DFT results

Crystal	Symmetry	System	Method	Remark	Result
rhombohedral BeBr3Cs	R3m	Cl_Br defect, 1/27 substitution	HSE06 hybrid DFT	doubtful: it relaxed to a cell whose proportions differ from the given one's by over 8%	substitution energy -0.46 eV
HfTiNiSi2	Pmc21	-	r2SCAN meta-GGA	-	N(E) within ~0.4 eV of EF 0.458 states/eV per atom; G_Hill 105.0 GPa; VRH-averaged elastic modulus E 261.1 GPa; energy of mixing ΔE_mix (reference states: Ti2NiSi2 and Hf2NiSi2, both in space group P4/mbm) 4.385 meV/atom; ν_VRH 0.243; longitudinal sound speed in the polycrystalline material 6.324 km s⁻¹
tetragonal Al2Ni3Zn	P4/mmm	-	MACE-MPA-0 (machine-learned potential)	-	volume 12.1 Å^3/atom
cubic AuBiNi	F-43m	V_Bi× defect, 24-atom host supercell	HSE06 hybrid DFT	-	N(E) within ~0.4 eV of EF 0.349 states/eV per atom
face-centered cubic Rh	-	substitutional vanadium dopant, with 6.25% vanadium	HSE06 hybrid DFT	-	N(E) within ~0.4 eV of EF 0.893 states/eV per atom
L12 NbRu3	-	Lu_Nb defect, 1/8 substitution	HSE06 hybrid DFT	-	N(E) within ~0.4 eV of EF 0.865 states/eV per atom
BiCa2Pd2	-	(100) surface slab, about 8 Å thick, orientation given in the ordered crystal's axes, with strontium in place of the outermost calcium	MS1	-	theoretical energy gap 0.00 eV
Ba2UCu2S5	C2/m	neutral Cu-on-S antisite (site 1 of 3), 30-atom cell	GGA-PBEsol	-	theoretical width of the largest electronic gap close to EF 0.725 eV; theoretical energy of the lowest unoccupied state relative to the highest occupied state 0.000 eV
tetragonal BaMoO4	-	Zr_Mo defect, 1/4 substitution	BLYP	-	total spin magnetic moment of the cell 2 μ_B; largest atomic spin magnetic moment 0.723 μ_B
hexagonal AlMn3Nb2	P63/mmc	(10-10) face, thickness t = 4.2 Å	r2SCAN meta-GGA	-	N(E) within ~0.2 eV of EF 1.051 states/eV per atom; spin polarization P close to the Fermi level -3.01 %; largest atomic spin magnetic moment 3.823 μ_B
β-GeO8P2Sr	-	-	DD-RSH-CAM	-	theoretical width of the largest electronic gap close to EF 9.156 eV; theoretical energy of the lowest unoccupied state relative to the highest occupied state 9.156 eV
Fe4Co3PtNi2	Amm2	-	r2SCAN meta-GGA	-	N(E) within ~0.4 eV of EF 0.761 states/eV per atom; spin polarization P close to the Fermi level -64.43 %; largest atomic spin magnetic moment 2.985 μ_B
spinel Al2Se4Zn	-	-	GGA-PBEsol	-	longitudinal sound speed in the polycrystalline material 4.995 km s⁻¹; transverse elastic wave velocity in the polycrystal 2.713 km s⁻¹; θD from the mean sound velocity 326.6 K
monoclinic Ba4PS7Te2	Cm	middle dopant–dopant configuration	BEEF-vdW	doubtful: it includes the strain energy of another functional's geometry	pair association energy (negative favors association) -0.726 eV
triclinic RhSSn	P-1	Te_S defect, 1/12 substitution	DFT-LDA	-	theoretical energy of the lowest unoccupied state relative to the highest occupied state 0.167 eV
tetragonal Ni4Pt5	I4/mmm	-	GGA-PBEsol	-	lowest optical phonon frequency at Γ (imaginary shown as negative) 87.40 cm⁻¹
tetragonal Cu4Ni4Pd	I4/mmm	(001) face, thickness t = 3.5 Å	HSE06 hybrid DFT	-	theoretical energy gap 0.00 eV
Cd4Zn4Se7Te	P3m1	Ag substituting for Cd (site 3 of 4), 1 in 12	HSE06 hybrid DFT	doubtful: it includes the strain energy of another functional's geometry	substitution energy 1.07 eV
trigonal Ga2In2Se3Te	P3m1	Ga_In× defect (site 1 of 4), 48-site supercell, all Δμ = 0 relative to the elemental phases	r²SCAN+D3(BJ)	-	formation energy E_f -0.02 eV
ZrTi3Pd12	P-3m1	-	rev-vdW-DF2	-	N(E) within ~0.4 eV of EF 0.535 states/eV per atom
orthorhombic AlTa3	Cmcm	(001) face, thickness t = 4.7 Å	GGA-PBEsol	-	WF 4.82 eV
tetragonal AsPt10SbSc2	I4/mmm	-	HSE06 hybrid DFT	-	theoretical energy gap 0.00 eV
B1 AgCl	-	Pt_Ag defect, 1/16 substitution	r2SCAN meta-GGA	-	average nearest-neighbor distance at the 6-coordinate dopant site 2.726 angstrom; volume change per atom 0.439 %
tetragonal Cu4MgZn3	P4/mmm	V_Cu× defect, 32-atom host supercell	HSE06 hybrid DFT	-	N(E) within ~0.4 eV of EF 0.220 states/eV per atom